formula	case	method	remark	ETS relative to the gas-phase reactant [eV]
dissociation step O2(a) → 2 O(a) over Rh(111) with an acac surface density of 1.3 nm⁻²	1.57 nm² cell, acac: acetylacetonate	r²SCAN+rVV10//rev-vdW-DF2	the same calculation in rev-vdW-DF2 missed its lab check on clean surfaces' barriers; any barrier to entering the layer is left out; the slab's lower magnetic state isn't used	-1.67